Simulation summary

1. TaWN2 in P3m1, (11-20) surface, 6.1 Å film: PBEsol IP 3.96 eV
2. ZrTiC₂ in R3̄m, No. 166: PBE near-Fermi-level density of states (DOS, window half-width ≈ 0.4 eV) 0.168 states/eV per atom
3. kyanite (Al₂SiO₅), neutral vacancy on the Si sublattice (site 2 of 2), 32-site supercell: PBE total magnetic moment per cell 4 μ_B, largest local magnetic moment (spin contribution) 0.726 μ_B
4. CdSnSb₂ in R3m, No. 160: PET-OMAD-S (machine-learned potential) isotropic shear modulus μ (Hill approximation) 14.14 GPa, polycrystalline Young's modulus (Hill) 38.08 GPa, elastic tensor component C11 65.76 GPa, elastic tensor component C12 38.90 GPa, elastic tensor component C13 25.29 GPa, elastic tensor component C33 63.18 GPa
5. beta-iron tetraphosphide, (001) slab, d_slab = 13.7 Å: PBEsol (remark: doubtful) work function 5.17 eV
6. SnGe₄STe₄ in Cm, No. 8: HSE06@PBE calculated minimum direct band gap 0.591 eV
7. LiGaAsI in R3m, No. 160, (112̄0) slab, d_slab = 10.4 Å: PBE+D3 IP 5.01 eV
8. B₂PN in P4̄m2, No. 115: HSE06 calculated maximum gap around the Fermi energy 1.388 eV, calculated E_gap (HOMO-LUMO) 1.388 eV
9. aluminum niobate in Cmmm, No. 65, (010) slab, d_slab = 6.5 Å: PBE (remark: doubtful: it includes the strain energy of another functional's geometry) surface energy 0.19 J/m^2
10. MoReS4 in C2/m, sheet, 2 layers: PBE+D3(BJ) work function 4.37 eV
11. CoC₂N₂S₂ in C2/m, No. 12, two-dimensional crystal, 2 layers thick: LDA largest local magnetic moment (spin contribution) 0.760 μ_B
12. TiTaN2 in P-3m1, (10-10) surface, 5.1 Å film: PBE surface energy 1.79 J/m^2